In2Ni3Sb2 (#12) / DFT (PBE) (remark: without LO-TO splitting) / ω_max(Γ) 211 cm^-1
GaInS3 (#155) / DFT (PBEsol) (remark: without LO-TO splitting) / ω_max(Γ) 348 cm^-1